Calculated properties

optB88-vdW//rev-vdW-DF2 predicts that CH3CH(CH3)NCHCHNC(CH3)CH3* → CH3C(CH3)NCHCH* + CH3CH(CH3)N* on Al-terminated Ni2Al3(10-11) (remark: not checked against measurements) has an energy of reaction with all species adsorbed separately of -0.51 eV.
rev-vdW-DF2 predicts that HCOOH* → COOH* + H* on Ru(10-15) precovered with 8.9 CO/nm² (simulation cell of 1.35 nm² in the surface plane) (remark: not checked against measurements; the layer rearranges into a higher form than its reference, and a lower one may exist; the search may have missed a lower arrangement of the layer) has an energy of reaction with all species adsorbed separately of -0.07 eV.
RPBE//rev-vdW-DF2 gives Al(N(CH3)2)3* + CuI* → Al(N(CH3)2)3I* + Cu* on the Al/Cu-terminated (101) surface of θ-CuAl2 (remark: this method puts whole depositions too far uphill) an energy of reaction with all species adsorbed separately of 0.55 eV.
RPBE//rev-vdW-DF2 gives Si2H6* → 2 SiH3* at the Si-terminated tetragonal MoSi2(112) surface covered beforehand by 19.4 Mo per square nanometre (simulation cell of 1.24 nm² in the surface plane) (remark: not checked against measurements; the surface itself rearranges; the layer rearranges into a lower form than its reference; an adsorbed state may be short-lived; it may split as it lands) an energy of reaction with all species adsorbed separately of -1.26 eV.
r2SCAN+rVV10 gives the reaction Si-O + HCl → Si-Cl + H-O of one molecule with one Si-O bond in amorphous Al2SiO5 (lowest found in a search over such bonds) (remark: this method missed its lab check on reaction energies; a learned potential made the glass; the search is unsure in glasses with a metal) an overall reaction energy from the free gas molecule and guest-free glass to the product (negative if downhill) of 0.01 eV.
rev-vdW-DF2 predicts that cleavage of AlH(CH3)* into Al(CH3)* + H* on a D0₂₃ ZrAl3(110) slab terminated by Al (remark: this method puts whole depositions too far uphill) has an energy of reaction with all species adsorbed separately of 0.05 eV.
r2SCAN+rVV10//rev-vdW-DF2 gives CHCHCCHO* dissociation to CHCHCCO* + H* at the (100) surface of iridium (remark: not checked against measurements) an energy of reaction with all species adsorbed separately of 0.16 eV.
rev-vdW-DF2//r2SCAN+rVV10 gives the etch step (*N)(*O)2Si(OH) + H2O(g) → (*O)2Si(OH)2 + *NH (H2O breaking the Si-N back bond) on amorphous Si2N2O with 1.7 × 10¹⁴ NH2/cm², 3.4 × 10¹⁴ OH/cm² and 3.4 × 10¹⁴ NH/cm² (at the silicon atom originally bound to oxygen at 1.62, 1.63 and 1.63 Å and to nitrogen at 1.71 Å, with the 1.71 Å bond being cleaved, 1.18 nm² slab model) (remark: not checked against measurements; its edge-sharing tetrahedra may be unusually reactive; one patch of a glass that a learned potential made; one site of one small amorphous model; the surface is metastable, as it has a lower form) a product energy relative to the separated reactants of -0.16 eV.
optB88-vdW//rev-vdW-DF2 predicts that the bond-breaking step that turns adsorbed AlH(CH3)2Cl into adsorbed AlH(CH3)2 plus chlorine adatom on Al/Ru-terminated RuAl(110) (remark: this method puts whole depositions too far uphill) has an energy of reaction with all species adsorbed separately of -0.49 eV.
rev-vdW-DF2 predicts that Ni(CH3)Cl* → NiCl* + CH3* on Al-terminated NiAl(100) (remark: this method puts whole depositions too far uphill) has an energy of reaction with all species adsorbed separately of -0.14 eV.
r2SCAN+rVV10//rev-vdW-DF2 gives the elementary step SiH2I2* → SiHI2* + H* on CoSi2(111) (Si termination) with N,N'-diisopropylacetamidinate pre-adsorbed at 1.3 per nm² (1.49 nm² cell, iPr-amd: N,N'-diisopropylacetamidinate) (remark: not checked against measurements) an energy of reaction with all species adsorbed separately of -1.08 eV.
rev-vdW-DF2 gives CH3OH* dissociation to CH3O* + H* at the (100) surface of rhodium (remark: not checked against measurements) an energy of reaction with all species adsorbed separately of -0.36 eV.
r2SCAN+rVV10//rev-vdW-DF2 predicts that the reaction Zr(CH3O)(MeCp)2(CH3)* → Zr(CH3O)(MeCp)2* + CH3* on Si-terminated ZrSi2(021) (axes c < a < b) (remark: this method puts whole depositions too far uphill) has an energy of reaction with all species adsorbed separately of -1.20 eV.
optB88-vdW//rev-vdW-DF2 predicts that SiH3CH3(ads) → SiH2CH3(ads) + H(ads) on Si-terminated IrSi(011), axes b < a < c, at an F precoverage of 5.1 nm⁻² (simulation cell of 1.57 nm² in the surface plane) (remark: not checked against measurements; it may split as it lands) has an energy of reaction with all species adsorbed separately of -1.39 eV.
r2SCAN+rVV10//rev-vdW-DF2 gives the reaction Al(hfac)Cl* → AlCl* + hfac* on Al/Cu-terminated η2-CuAl(001) (axes b < c < a) (hfac: hexafluoroacetylacetonate) (remark: this method puts whole depositions too far uphill) an energy of reaction with all species adsorbed separately of 1.39 eV.
r2SCAN+rVV10 predicts that the reaction O-SiH2(NEt2)* + O → O-SiH2(NEtCHMe)* + OH (hydrogen abstraction by a radical; following O-H* + SiH2(NEt2)2 → O-SiH2(NEt2)* + HNEt2; the grafted Si is bonded to one O of the surface) on SiO2(101) (α-cristobalite, 4.9 single silanols/nm²) (periodic cell with a 1.63 nm² cross section) (remark: not checked against measurements) has a ΔE_rxn (separated reactants → separated products) of -0.55 eV.